Formula; Symmetry; Method; Average volume per atom [Å^3/atom]
Y4Sb3S; Cmmm; r2SCAN+rVV10; 27.4
monoclinic Cl6CsKZn2; C2/c, #15; r2SCAN+rVV10; 30.6